1. InSbP4O14 [#33], (100)-oriented surface, O termination above O, a half layer of O and O: r2SCAN outward relaxation of surface O atoms relative to the slab center -0.05 Å
2. K2AuSb (potassium gold antimonide) [#63], (310)-oriented surface, Sb termination above 2 K: r2SCAN+rVV10 outward relaxation of surface Sb atoms relative to the slab center -0.05 Å
3. tetragonal tungstia [#130], (100)-oriented surface, a half layer of WO termination above O: r2SCAN outward relaxation of surface W atoms relative to the slab center -0.90 Å, outward relaxation of surface O atoms relative to the slab center 0.78 Å
4. C7H3NO4Pb [#14], (100)-oriented surface, a half layer of H termination above H: r2SCAN+rVV10 outward relaxation of surface H atoms relative to the slab center -0.10 Å
5. B2 TaRu [Pm-3m], (110) surface, ending in TaRu over TaRu: r2SCAN outward relaxation of surface Ta atoms relative to the slab center 0.05 Å, outward relaxation of surface Ru atoms relative to the slab center -0.19 Å
6. BaLa2In2O7 (barium lanthanum indium oxide) [#136], (101)-oriented surface, LaO2 termination above InO: r2SCAN outward relaxation of surface La atoms relative to the slab center -0.17 Å
7. Ho2AlSi2 (holmium aluminum silicide) [#71], (121)-oriented surface, Ho termination above Si: r2SCAN outward relaxation of surface Ho atoms relative to the slab center -0.11 Å
8. C14H16CuN6S2 [#36], (110)-oriented surface, H termination above H (out of H2S), C, 2 H, N, HS (out of H2S) and 2 C: r2SCAN+rVV10 outward relaxation of surface H atoms relative to the slab center -0.01 Å
9. C6H3B3F9K3 [#2], (001)-oriented surface, F termination above F and B: r2SCAN+rVV10 outward relaxation of surface F atoms relative to the slab center -0.09 Å
10. BeCsAsO4 [#33], (110)-oriented surface, a half layer of O termination above 2 Cs: r2SCAN outward relaxation of surface O atoms relative to the slab center -0.17 Å
11. Mg9Si5 [P63/m], (10-10) surface, ending in 2 Mg over Mg3Si3: r2SCAN outward relaxation of surface Mg atoms relative to the slab center -0.26 Å
12. Ca3Al2TiO8 (calcium aluminum titanium oxide) [#4], (10-1)-oriented surface, CaAl termination above O: r2SCAN outward relaxation of surface Ca atoms relative to the slab center 0.12 Å, outward relaxation of surface Al atoms relative to the slab center -0.62 Å
13. wolframite-type ScNbO4 [P2/c], (010) surface, ending in 2 O over Sc: r2SCAN outward relaxation of surface O atoms relative to the slab center 0.02 Å
14. YFe2B2 [I4/mmm], (101) surface, ending in B over Fe: r2SCAN outward relaxation of surface B atoms relative to the slab center -0.23 Å
15. YVO3 [Pnma], (100) surface, ending in 2 O over Y: r2SCAN+U outward relaxation of surface O atoms relative to the slab center -0.21 Å
16. Rb2SnCl6 [Fm-3m], (110) surface, ending in 2 Cl over Rb2SnCl2: r2SCAN+rVV10 outward relaxation of surface Cl atoms relative to the slab center -0.05 Å
17. Ti3N (titanium nitride) [#182], (0001)-oriented surface, a half layer of N termination above 3 Ti: r2SCAN outward relaxation of surface N atoms relative to the slab center -0.29 Å
18. Cd3SiO5 (cadmium oxyorthosilicate) [#129], (101)-oriented surface, a half layer of Cd termination above 2 O: r2SCAN outward relaxation of surface Cd atoms relative to the slab center -0.59 Å
19. YBiO4 (yttrium bismuth oxide) [#15], (010)-oriented surface, 2 O termination above Y: r2SCAN outward relaxation of surface O atoms relative to the slab center -0.03 Å
20. Hf5Si3N [#193], (11-22)-oriented surface, Si termination above 2 Hf: r2SCAN outward relaxation of surface Si atoms relative to the slab center -0.17 Å
21. Pd5ZnSe (palladium zinc selenide) [#123], (100)-oriented surface, a half layer of Pd2Zn termination above Pd3Se: r2SCAN outward relaxation of surface Pd atoms relative to the slab center -0.11 Å, outward relaxation of surface Zn atoms relative to the slab center -0.30 Å
22. La2LiSbO6 [#14], (010)-oriented surface, O termination above O and La: r2SCAN outward relaxation of surface O atoms relative to the slab center -0.26 Å
23. AgPdZr2F11 (silver palladium zirconium fluoride) [#12], (100)-oriented surface, F termination above F and 2 F: r2SCAN outward relaxation of surface F atoms relative to the slab center -0.09 Å
24. Sc3P2 (scandium phosphide) [#62], (001)-oriented surface, a half layer of P termination above Sc, Sc, P, Sc, Sc, P, Sc, Sc and 2 P: r2SCAN outward relaxation of surface P atoms relative to the slab center -0.35 Å